Calculated properties

- ordered Mg0.5Zn0.5Rh2O4 (space group F-43m, no. 216): DFT-r2SCAN calculated bandgap 1.23 eV
- ordered Ga0.8Al0.2Bi (space group Imm2, no. 44): DFT-PBEsol calculated bandgap 0.00 eV